formula  symmetry  method  mean atomic volume of the MLFF-optimized structure [Å^3/atom]  MLFF-predicted E_form after MLFF relaxation [eV/atom]  MLIP energy above competing phases (MLIP-relaxed structures) [meV/atom]
LaCrSe3  Pnma  the learned potential PET-OMATPES, at its own relaxed structure and not DFT's  23.65  -1.618  42
CuPaPuO₅  R3m  the learned potential PET-OMATPES, at its own relaxed structure and not DFT's  15.37  -2.913  231
KPt₃BiTe₂  R3̄m  the learned potential PET-MAD, at its own relaxed structure and not DFT's  26.44  -0.387  157
YSnAs2  P4/nmm  the learned potential PET-MAD, at its own relaxed structure and not DFT's  24.85  -0.858  87
Na₃FePtO₅  C2/m  the learned potential PET-OMATPES, at its own relaxed structure and not DFT's  11.01  -1.437  38
FeThN₂  P4/nmm  the learned potential PET-OMATPES, at its own relaxed structure and not DFT's  16.25  -0.972  160
UVF₆  Fm3̄m  the learned potential PET-OMATPES, at its own relaxed structure and not DFT's  18.98  -3.631  -4
Ho6IrAu2  P-62m  the learned potential PET-OMat, at its own relaxed structure and not DFT's  25.44  -0.660  41
Ho₂ScGaO₆  C2/m  the learned potential PET-OMat, at its own relaxed structure and not DFT's  11.55  -3.078  97
Cu₄Mn₃O₈  P2/m  the learned potential PET-OMATPES, at its own relaxed structure and not DFT's  12.26  -1.405  26
Ag₂BeI₄  I4̄2m  the learned potential PET-MAD, at its own relaxed structure and not DFT's  35.76  -0.424  38
CsNdRh₄As₄  P4/mmm  the learned potential PET-OMat, at its own relaxed structure and not DFT's  21.60  -0.705  60
SrRuRhZn₃  P6/mmm  the learned potential PET-MAD, at its own relaxed structure and not DFT's  17.66  -0.256  87
MnNi₃P  P4/nmm  the learned potential PET-OMATPES, at its own relaxed structure and not DFT's  11.42  -0.369  101
NiB₆C  C2/m  the learned potential PET-OMATPES, at its own relaxed structure and not DFT's  7.49  0.015  159
Li₂MnO₆H₆  R3  the learned potential PET-OMATPES, at its own relaxed structure and not DFT's  6.92  -1.481  48